First-principles data

compound  symmetry  system  theory  remark  result
AlGa3P4  P-43m  point defect As(Ga), alloy with ordered site occupancies  r²SCAN  -  Bader charge of the As atom in charge state +2 0.28 e; Bader charge of the As atom in charge state +1 0.34 e; Bader charge of the As atom in charge state 0 0.38 e
4H-SiC  P63mc  interstitial As  r²SCAN  the guest may have taken a host atom's site; this charge state isn't settled  Bader charge of the As atom in charge state +1 -2.01 e